With PW91, we obtain for Zr3Si5Ge8 [Pmm2] a formation enthalpy of 0.21 eV atom⁻¹.

With PW91, we obtain for ZnTlInO4 [R3m] a formation enthalpy of -1.29 eV atom⁻¹.

With PET-MAD-S 1.6 (machine-learned potential), we obtain for TaW7 [P2/m] a formation enthalpy of -0.03 eV atom⁻¹.

With MACE-MPA-0 (machine-learned potential), we obtain for InGa2AlS6 [R3] a formation enthalpy of -0.60 eV atom⁻¹.

Calculations on Ti3SSe5 [P3m1] with r2SCAN+rVV10 (remark: doubtful: it includes the strain energy of another functional's geometry) yield a formation enthalpy of -1.35 eV atom⁻¹.

With PBE, we obtain for MgCu5O6 [Cm] a formation enthalpy of -0.78 eV atom⁻¹.

With SevenNet-l3i5 (machine-learned potential), we obtain for Ba2TiSnSe6 [P4/mmm] a formation enthalpy of -1.15 eV atom⁻¹.

Calculations on ordered AlP0.6Sb0.4 [R3m] with r²SCAN (remark: doubtful: it includes the strain energy of another functional's geometry) yield a formation enthalpy of -0.47 eV atom⁻¹.

With PBE, we obtain for Pb2SnTiO6 [I4mm] a formation enthalpy of -1.83 eV atom⁻¹.

Calculations on MgZn5O6 [Cm] with MACE-MPA-0+D3(BJ) (machine-learned potential) yield a formation enthalpy of -1.79 eV atom⁻¹.

With PET-MAD-S 1.6 (machine-learned potential), we obtain for Nb2S5 [Pbam] a formation enthalpy of -0.78 eV atom⁻¹.

Calculations on Sr2GaSbO6 [P4/mcc] with PBEsol yield a formation enthalpy of -2.32 eV atom⁻¹.

With PBEsol, we obtain for ordered Zr0.5Ti0.5C [Pmmn] a formation enthalpy of -0.86 eV atom⁻¹.

With r²SCAN, we obtain for MoSeTe [P3m1] (P3m1 order with 7% unlike pairs) (remark: doubtful: it includes the strain energy of another functional's geometry) a formation enthalpy of -0.49 eV atom⁻¹.

With PET-OMat-S (machine-learned potential), we obtain for Hf2Nb2VN5 [I4/mmm] a formation enthalpy of -1.28 eV atom⁻¹.

Calculations on ordered In0.5Ga0.5As [Cm] with MACE-MPA-0 (machine-learned potential) yield a formation enthalpy of -0.28 eV atom⁻¹.

With r²SCAN, we obtain for Sn2SiC [Cm] a formation enthalpy of 0.40 eV atom⁻¹.

With r²SCAN, we obtain for Pb3C2Ge [P21] (remark: doubtful: it includes the strain energy of another functional's geometry) a formation enthalpy of 1.13 eV atom⁻¹.

Calculations on TaNb3C2N2 [C2/m] with SevenNet-0 (machine-learned potential) yield a formation enthalpy of -0.79 eV atom⁻¹.

With PET-OMat-S (machine-learned potential), we obtain for TiTaSi4 [P21/m] (P21/m order with 33% unlike pairs) a formation enthalpy of -0.44 eV atom⁻¹.

Calculations on Ru2CoNi2Si10 [R3m] with r²SCAN yield a formation enthalpy of -0.35 eV atom⁻¹.

With AM05, we obtain for TaNb6P7 [R-3m] (remark: doubtful: it includes the strain energy of another functional's geometry) a formation enthalpy of -0.65 eV atom⁻¹.

Calculations on HfMoN2O2 [C2/m] with PBEsol yield a formation enthalpy of -1.69 eV atom⁻¹.

With PBEsol, we obtain for Ca2ZrTiO6 [P4/mmm] a formation enthalpy of -3.18 eV atom⁻¹.

Calculations on high-pressure clinoenstatite (MgSiO3) [C2/c] with PBEsol yield a formation enthalpy of -2.91 eV atom⁻¹. In experiments on MgSiO3 (orthoenstatite, Pbca), the formation enthalpy is -1546 kJ/mol (298 K).

With PET-MAD-S 1.6 (machine-learned potential), we obtain for In5GaP6 [Cm] a formation enthalpy of -0.39 eV atom⁻¹.

Calculations on HfZrV2Si4 [Pmm2] with PBE (remark: doubtful: it includes the strain energy of another functional's geometry) yield a formation enthalpy of -0.43 eV atom⁻¹.

Calculations on MgCu2TiO4 [P-6m2] with AM05 (remark: doubtful: it includes the strain energy of another functional's geometry) yield a formation enthalpy of -1.65 eV atom⁻¹.

Calculations on NbWV2S8 [Imm2] with r²SCAN (remark: doubtful: it includes the strain energy of another functional's geometry) yield a formation enthalpy of -0.84 eV atom⁻¹.

Calculations on ordered W0.5Mo0.5S3 [P4mm] with rSCAN (remark: doubtful: it includes the strain energy of another functional's geometry) yield a formation enthalpy of -0.15 eV atom⁻¹.

With PBE, we obtain for Y4Fe3B6 [R-3m] a formation enthalpy of -0.40 eV atom⁻¹.

With LDA, we obtain for AlB3Sb4 [C2/m] (remark: doubtful: it includes the strain energy of another functional's geometry) a formation enthalpy of 0.35 eV atom⁻¹.